First-principles data

compound  space group  case  theory  remark  result
cubic Zn$_{4}$SeS$_{3}$  P$\bar{4}$3m  point defect $\mathrm{Cr_{Zn}}$, ordered alloy  hybrid DFT (HSE06)  this method missed its lab check on levels  zero-phonon energy for electron capture at a centre of charge +1 2.30 eV; Franck–Condon shift for electron capture at charge +1 0.44 eV; average phonon energy for electron capture in charge state +1 35 meV; lower bound on the HR factor for electron capture at charge +1 12.4; classical barrier for nonradiative electron capture in the +1 charge state 2.00 eV; vertical emission energy for radiative electron capture by the +1 state 1.87 eV
diamond cubic Si  Fd-3m  Au on Si's site next to interstitial Li, net spin 2 μB at charge 0 and 1 μB at charge -1  DFT (r2SCAN)  the spin is unsure; from an extrapolated curve; such barriers missed their lab check, and real ones can be far lower  ΔE$_{b}$ for hole capture, q = -1 (classical, from potential energy curves along the configuration coordinate) 0.84 eV
GeSe$_{2}$ with an amorphous structure  -  one triplet O2 molecule, at one supercell's bottleneck, with a closest O–Se contact of 3.01 Å and its centre 2.47 Å from the nearest atom of the empty host  transition-state theory on r2SCAN+rVV10  not checked against measurements; a learned potential made the glass; the search can miss sites where the gas takes an electron or reacts; the top is approximate, as no saddle converged; uncertain by an order of magnitude or more; a real film may be far more permeable  log10 of that cell's dilute-gas permeability in mol/(m s Pa) at 25 °C -22.0; log10 of that cell's dilute-gas permeability in mol/(m s Pa) at 200 °C -19.2; log10 of that cell's dilute-gas permeability in mol/(m s Pa) at 400 °C -17.8
cubic Al$_{3}$InP$_{4}$  P$\bar{4}$3m  point defect $\mathrm{Sn_{P}}$, ordered alloy  r2SCAN with HSE06 band edges  this method missed its lab check on levels  zero-phonon energy for electron capture at a centre of charge 0 1.25 eV; Franck–Condon shift for electron capture at charge 0 0.28 eV; average phonon energy for electron capture in charge state 0 31 meV; lower bound on the HR factor for electron capture at charge 0 9.0; classical barrier for nonradiative electron capture in the 0 charge state 0.83 eV; PL FWHM (300 K, electron capture, initial charge 0) 0.30 eV
(111)-oriented TiN with one NH on every N site of the next growth layer  -  Zr atom (in C6H18N3Zr; bonded to 3 N, and to 3 N of the surface) of the adsorbed product of the step N-H* + Zr(NMe2)4 → N-Zr(NMe2)3* + HNMe2, areal coverage of 1.08 per square nanometer  r2SCAN ΔSCF on r2SCAN+rVV10 geometries  its lab check passed, but had no case like this; an idealized termination; its calibration, in a metal, may not carry over; the product may have lower forms; less sure for a transition metal in a compound  Zr 3d5/2 core-level binding energy relative to E$_{F}$ (calibrated against one experimental peak) 180.68 eV
hydroxylated m-HfO$_{2}$($\bar{1}$11) slab carrying 2.3 terminal OH, 2.3 bridging OH and 2.3 H$_{2}$O per square nanometre  -  reaction O-H* + WF6 → O-WF5* + HF (first ligand exchange), lateral cell size 1.31 nm²  r2SCAN+rVV10  other bonds change too  ΔE$_{ZPE}$ of reaction, separated products minus separated reactants -0.05 eV
cubic In$_{2}$O$_{3}$  -  $\mathrm{Mo_{In}}$-$\mathrm{Al_{In}}$ pair, ground-state configuration in each charge state  DFT (r2SCAN)  not checked against measurements  relaxation volume of the defect with charge +1, electron chemical potential at the VBM -15.3 Å³; V$_{rel}$ (q = +1, E$_{F}$ = CBM) -9.9 Å³
rutile (TiO$_{2}$)  -  point defect $\mathrm{Rh_{Ti}}$, charge +2, spin 3/2, about C2 symmetry, nucleus: O with 3 Ti at 1.94 to 1.99 Å, 3.44 Å from the atom with the most spin, mean of 2 alike  hybrid DFT (HSE06)  the ground state is unsure  ¹⁷O Fermi contact term -1.54 MHz; electron–nuclear dipolar coupling constant T for ¹⁷O (A∥ = A$_{iso}$ + 2T) -1.82 MHz; Voronoi spin population of the atom 0.033 electrons; s-orbital spin population in the atom's PAW sphere 0.001 electrons; p-orbital spin population in the atom's PAW sphere 0.030 electrons